Ta2Nb2CrN5 (I4mm), (110) surface, 4.3 Å film by r²SCAN (remark: not the ground state) → net magnetic moment μ 0.23 μB per atom